First-principles data

1. monoclinic SrLa4Al6O16 (Pm): r²SCAN volume 12.0 Å³ per atom